First-principles data

| Formula | Symmetry | Case | Functional | Result |
|---|---|---|---|---|
| KCuCl2 | I-42d | -0.75% biaxial strain in the (001) plane | r2SCAN | out-of-plane strain ε_⊥ for the (001) orientation 1.244 % |
| Cd₂HgSSe₂ | P3m1, No. 156 | - | PBEsol | frequency of the lowest Γ-point optical mode (negative values denote imaginary frequencies) 24.41 1/cm |